Ag2Sn2Te3 (space group R-3m) was studied in HSE06, where its computed least direct gap equals 0.81 eV.
BaCd4S5 (space group P-4m2, tetragonal) was studied in HSE06, where its computed least direct gap equals 2.46 eV.